DFT results

r2SCAN+rVV10 shifted to the HSE06 gap predicts that C11H13CuN5O4 (P-1) has an onset of direct absorption at 1 per μm of 3.46 eV, a computed onset above band gap of 0.32 eV, an onset of direct absorption at 10 per μm of 4.07 eV, a direct absorption at 589 nm of 0.00 per μm and an efficiency of an ideal solar cell 0.5 μm thick by direct absorption of 1.0 %.
r2SCAN meta-GGA gives LaPd4Au (F-43m) a states at the Fermi level per eV per atom of its element (La 5d) of 0.36, a states at the Fermi level per eV per atom of its element (La 4f) of 0.036, a states at the Fermi level per eV per atom of its element (Pd 4d) of 0.54 and a states at the Fermi level per eV per atom of its element (Au 5d) of 0.066.
r2SCAN+rVV10 gives AgBr8Cs2Hg2 (C2/m, No. 12) a states at Fermi level with spin-orbit coupling of 0.17 per eV per atom.
r2SCAN meta-GGA gives AgNpO8Y2 (C2/m, No. 12) (remark: Its Ag is formally divalent, but has no moment here. Opposed spins weren't tried, and may lie lower and have a far wider gap, so this state and its values may be false) an electron density of states mass of 29 m_e, an effective density of conduction states at 300 K of 3.9e+21 per cm³, a distance to the next conduction band of 0.00 eV, a hole mass of 3.5 m_e, a hole density of states mass of 4.2 m_e and an effective density of valence states at 300 K of 2.2e+20 per cm³.
r2SCAN shifted to the HSE06 gap predicts that Cu2F2O4Sr3 (I4/mmm, No. 139) has an onset of direct absorption at 1 per μm of 3.53 eV, a computed onset above band gap of 0.96 eV, an onset of direct absorption at 10 per μm of 3.53 eV, a direct absorption at 589 nm of 0.00 per μm and an efficiency of an ideal solar cell 0.5 μm thick by direct absorption of 0.8 %.
r2SCAN+rVV10 gives Br2Cs2I4Nb (I4/mmm, No. 139) a sizes of spin moments (with spin-orbit coupling, Nb) of 0.66 μB.
r2SCAN+rVV10 gives C24H32Cl2N8O2Pt (P-1, No. 2) a nearest neighbours (N–H) of 1.01 Å, a nearest neighbours (H–C) of 1.08 Å, a nearest neighbours (N–C) of 1.28 Å, a nearest neighbours (C–O) of 1.34 Å, a nearest neighbours (C–C) of 1.39 Å and a nearest neighbours (N–Pt) of 2.01 Å.
r2SCAN meta-GGA gives As7Ga8N (F-43m, No. 216) an interband ε2 (3 eV) of 8.4 and an interband ε2 (5 eV) of 18.
r2SCAN meta-GGA gives CaF6NaSc (P42nm, No. 102) an electron mass (in the ab plane) of 18 m_e and an electron mass (along c) of 42 m_e.
r2SCAN meta-GGA predicts that AsBaO6Sb (P312, No. 149) has a volume of 15 Å³/atom.
r2SCAN meta-GGA gives BaCu2Rh3 (P6/mmm, No. 191) a mean Bader charge (Ba) of 1.23 e, a mean Bader charge (Rh) of -0.42 e and a mean Bader charge (Cu) of 0.01 e.
r2SCAN meta-GGA predicts that AlSrZn (Cmce, No. 64) has a states at the Fermi level per eV per atom of its element (Sr 4d) of 0.68, a states at the Fermi level per eV per atom of its element (Zn 3d) of 0.010 and a states at the Fermi level per eV per atom of its element (Al 3p) of 0.86.